Simulation summary

phenacite-type Ge3N4, (0001) slab, d_slab = 7.8 Å / PBE+D3 (remark: doubtful: it includes the strain energy of another functional's geometry) / specific surface energy: 2.08 J/m²
hexagonal Hf2ZrW3N6 in No. 174, neutral antisite tungsten on the hafnium sublattice (site 2 of 2), 36-atom cell, μi = μi(pure element) / GGA-PBEsol / energy of formation: 4.00 eV